Computed values

When the Y-Ir-Sn compound YIr3Sn2 [R3m, no. 160] is calculated with DFT (r2SCAN), the net magnetic moment is 0.00 μB/atom.

When the Ni-Ti-Sn compound Ni2TiSn [Fm-3m, no. 225] is calculated with DFT (r2SCAN), the net magnetic moment is 0.00 μB/atom.

When ScMnB2 (scandium manganese boride) [Pnma, no. 62] is calculated with DFT (r2SCAN), the net magnetic moment is 0.00 μB/atom.

When the Ir-Pt-Cu-Be compound IrPtCu2Be4 [I4/mmm, no. 139] is calculated with DFT (r2SCAN), the net magnetic moment is 0.00 μB/atom.

When the Ta-Rh-In compound TaRh6In5 [R3m, no. 160] is calculated with DFT (r2SCAN), the net magnetic moment is 0.00 μB/atom.

When Na7O6P [Cc, no. 9] is calculated with DFT-PBEsol, the net magnetic moment is 0.00 μB/atom.

We ran HSEsol on CaTa2O4 (calcium tantalum oxide) [Pbcm, no. 57] and found that its net magnetic moment is 0.00 μB/atom.

We ran hybrid DFT (HSE06) on wurtzite-derived beta-copper gallium oxide and found that its net magnetic moment is 0.00 μB/atom.

When AuGa [Pnma] is calculated with DFT (r2SCAN), the net magnetic moment is 0.00 μB/atom.

When Fe4Co3Pt [R-3m] is calculated with DFT (r2SCAN), the net magnetic moment is 2.31 μB/atom.

We ran r²SCAN0 on Ba7Ca16HgBr48 (barium calcium mercury bromide) [P31m, no. 157] and found that its net magnetic moment is 0.00 μB/atom.

We ran r²SCAN+rVV10 on CaBiMn2GaO8 [P21/m] and found that its net magnetic moment is 0.00 μB/atom.

We ran DFT (r2SCAN) on Ba2Cu2(SO4)Se2 [C2] and found that its net magnetic moment is 0.00 μB/atom.

When Sn7Ti3ScSbO16 [P21, no. 4] is calculated with DFT (r2SCAN), the net magnetic moment is 0.00 μB/atom.

We ran r²SCAN+rVV10 on GaKSiSe4 [I222, no. 23] and found that its net magnetic moment is 0.00 μB/atom.

When AlNb3Hf2GeSi2 [Pnma, no. 62] is calculated with DFT (r2SCAN), the net magnetic moment is 0.00 μB/atom.

We ran DFT (r2SCAN) on NaSr4GdYAlB6O18 [P1, no. 1] (remark: the magnetic order is undecided) and found that its net magnetic moment is 0.22 μB/atom.

We ran DFT (r2SCAN) on Zr2CuN (zirconium copper nitride) [P63/mmc, no. 194] and found that its net magnetic moment is 0.00 μB/atom.

When HfW17S36 (hafnium tungsten sulfide) [P-6m2, no. 187] is calculated with optB86b-vdW, the net magnetic moment is 0.00 μB/atom.

We ran DFT (r2SCAN) on Gd4Cr4SiO20 [C2/m] (remark: the magnetic order is undecided) and found that its net magnetic moment is 0.00 μB/atom.

When V3La2NaK2O12 [C2/c, no. 15] is calculated with DFT (r2SCAN), the net magnetic moment is 0.00 μB/atom.

We ran DFT (r2SCAN) on Hf12Co15Al32 [P4/mmm] and found that its net magnetic moment is 0.10 μB/atom.

We ran DFT (r2SCAN) on Zn3(BO3)2 (zinc orthoborate) [R3c, no. 161] and found that its net magnetic moment is 0.00 μB/atom.

We ran DFT-PBEsol on NiAs-type BaO [P63/mmc] and found that its net magnetic moment is 0.00 μB/atom.

When LiY4AlSi2 (lithium yttrium aluminum silicide) [I4/mcm, no. 140] is calculated with DFT-PBEsol, the net magnetic moment is 0.00 μB/atom.

We ran r²SCAN+rVV10 on InCdHgAgSe4 [I-4, no. 82] and found that its net magnetic moment is 0.00 μB/atom.

We ran DFT (r2SCAN) on RuCoFe3Mn3Zr4 [P3m1, no. 156] (remark: the magnetic order is undecided) and found that its net magnetic moment is 0.00 μB/atom.

When Cs2Mg5B4N8 [C2/c] is calculated with DFT (r2SCAN), the net magnetic moment is 0.00 μB/atom.

When Cs2Li8Se3S2 [I4/mmm] is calculated with hybrid DFT (HSE06), the net magnetic moment is 0.00 μB/atom.

When YHf2ZrN4 (yttrium hafnium zirconium nitride) [R-3m, no. 166] is calculated with DFT-PBEsol, the net magnetic moment is 0.00 μB/atom.

We ran DFT (r2SCAN) on the Y-Ir compound Y7Ir6 [P4/mmm, no. 123] and found that its net magnetic moment is 0.00 μB/atom.

When Cu2(HCO3)(NO3)3 [P21, no. 4] is calculated with r²SCAN+U+rVV10, the net magnetic moment is 0.00 μB/atom.